Calculated properties

| Compound | Symmetry | System | Functional | Result |
|---|---|---|---|---|
| Sn2PtS5Se | P3m1 | +1% uniaxial strain along [0001] | PBE+D3(BJ) | lattice constant a 3.656 Å; c lattice constant 16.59 Å; density 5.810 g/cm3; average nearest-neighbour interatomic distance 2.535 Å; shortest Sn–neighbor distance in the first coordination shell 2.577 Å; longest Sn bond length in the first coordination shell 2.675 Å |
| La2NP | R-3m | - | PBE | lattice constant a 3.985 Å; c lattice constant 19.93 Å; density 5.868 g/cm3; average nearest-neighbour interatomic distance 2.785 Å; shortest N–neighbor distance in the first coordination shell 2.728 Å; longest N bond length in the first coordination shell 2.728 Å |